* CdBe2S2Se [Imm2, no. 44]: hybrid DFT (HSE06) calculated band gap 2.65 eV
* Ti3Ni2In [P4/mmm, no. 123]: DFT (PBEsol) density of states within about 0.4 eV of the Fermi energy 1.144 states/eV per atom, highest phonon frequency at q = 0 for the cell used in the calculation 304.0 1/cm
* MgZn3STe3 [Pmm2, no. 25]: DFT (r2SCAN) highest phonon frequency at q = 0 for the cell used in the calculation 326.1 1/cm, mixing energy relative to Mg4STe3 and Zn4STe3 in the Pmm2 structure -19.22 meV atom⁻¹
* BaCa4O5 [C2/m]: hybrid DFT (HSE06) calculated minimum vertical band gap 4.780 eV
* AgAlSTe [I212121, no. 24]: MACE-MPA-0 (machine-learned potential) E_form -0.53 eV atom⁻¹
* ZrAgZn2 [P4/mmm]: LAK average volume per atom 18.5 A^3/atom
* GaSb-I, ε_biax = +3% in the (110) plane: r2SCAN+D4 strain energy 18.55 meV atom⁻¹, mean in-plane stress (negative in compression) 3.285 GPa
* rock-salt SrO [Fm-3m], +0.8% biaxial strain in the (001) plane: DFT (PBEsol) strain energy 1.226 meV atom⁻¹, mean in-plane stress (negative in compression) 1.578 GPa
* KRbAgRhF6 [F-43m, no. 216]: DFT (r2SCAN) ε_s 11.3
* NbPd2Cu [P4/mmm]: hybrid DFT (HSE06) wavenumber of the lowest-lying optical phonon at the Brillouin zone centre (negative if imaginary) 106.2 1/cm
* Y4AgCd [P4/mmm, no. 123], using the Y4AgIn cell parameters: DFT (r2SCAN) ρλ along the c-axis 29.35 10⁻¹⁶ Ω m²
* CaTlI3 [P21/m, no. 11]: rVV10 E_form -1.53 eV atom⁻¹
* In4AlAs4Sb [R3m, no. 160]: PET-OMat-S (machine-learned potential) wavenumber of the lowest-lying optical phonon at the Brillouin zone centre (negative if imaginary) 26.58 1/cm
* periclase (MgO): PBEsol on HSE06 bands + SOC 300 K electron mobility averaged over x, y and z 317.2 cm2/V·s, mean electron mobility in the plane of strain at 300 K 317.2 cm2/V·s, electron mobility perpendicular to the strained plane at 300 K 317.2 cm2/V·s; vs observed: electron mobility 10 cm²/(V s)
* Ti3VC2N2 [P4mm, no. 99]: DFT (r2SCAN) (remark: doubtful) room-temperature resistivity 91.1 μΩ·cm
* SrCa2PbTe4 [P2/m, no. 10]: AM05 average volume per atom 33.6 A^3/atom
* In3Ga2AsSb4 [R3m, no. 160], uniaxially strained by -0.75% along [0001]: hybrid DFT (HSE06) average volume per atom 31.1 A^3/atom
* AlB4N5 [I-4m2, no. 119], uniaxially strained by +2% along [110]: DFT (r2SCAN) strain energy 4.371 meV atom⁻¹, uniaxial stress (+ tensile, − compressive) 10.97 GPa
* Cs2CaCd2Te4 [C2/m, no. 12]: hybrid DFT (HSE06) calculated band gap 2.36 eV
* Si6CSn3Ge2 [C2]: optB86b-vdW calculated band gap 0.00 eV
* MgHg2ZnTe4 [R3m, no. 160]: HISS wavenumber of the lowest-lying optical phonon at the Brillouin zone centre (negative if imaginary) 21.53 1/cm
* In3Ge2Bi2 [C2/m]: HSE12s average volume per atom 28.3 A^3/atom
* InSb-I, uniaxially strained by +1% along [110]: DFT-LDA strain energy 0.557 meV atom⁻¹, uniaxial stress (+ tensile, − compressive) 0.571 GPa
* Ga6AlN7 [I-4m2, no. 119]: hybrid DFT (HSE06) calculated band gap 3.32 eV
* half-Heusler YPdSb [F-43m], -1.2% biaxial strain in the (001) plane: hybrid DFT (HSE06) calculated minimum vertical band gap 1.308 eV
* TmBi2Se4Br [P4/mmm, no. 123]: hybrid DFT (HSE06) density of states within about 0.2 eV of the Fermi energy 0.672 states/eV per atom, spin polarization near the Fermi level -77.38 %, maximum local spin moment 1.446 Bohr magnetons
* SrW2O6 [C2/m, no. 12]: DFT (PBEsol) average volume per atom 13.9 A^3/atom
* MgHg2Zn2Se5 [Imm2, no. 44]: DD-RSH-CAM calculated minimum vertical band gap 1.434 eV
* double perovskite NaLa2TaO6, uniaxially strained by +2% along [100]: hybrid DFT (HSE06) calculated band gap 5.71 eV
* TiPTe [Immm, no. 71]: hybrid DFT (HSE06) compression modulus 113 GPa
* ZrMo3S6Te2 [P3m1]: rVV10 unit-cell parameter a 3.408 Å, lattice parameter c 25.45 Å, ρ_calc 5.363 g/cm³, avg. NN distance r_NN 2.538 Å
* CaZn3Au4 [P4/mmm]: hybrid DFT (HSE06) wavenumber of the lowest-lying optical phonon at the Brillouin zone centre (negative if imaginary) -25.96 1/cm